{"compound": "Ca4PdIn(110) slab", "space_group": "C2/c", "system": "film 14.5 angstroms in thickness", "method": "MGGAC", "average DOS within approximately ±0.2 eV of the Fermi level [states/eV per atom]": 0.516}
{"compound": "AlB2-type yttrium disilicide", "method": "HSE", "average DOS within approximately ±0.4 eV of the Fermi level [states/eV per atom]": 0.441}
{"compound": "Rh2O3", "space_group": "Pbcn", "system": "(100) surface, 7.2 Å film", "method": "r²SCAN+SOC", "ionization potential [eV]": 4.7}
{"compound": "La2Ni4AuSb3", "space_group": "P-4m2", "system": "Va_La⁰ defect, vs. pure elements, 30 atoms/cell", "method": "vdW-DF2", "remark": "doubtful: it includes the strain energy of another functional's geometry", "formation enthalpy [eV]": 2.7}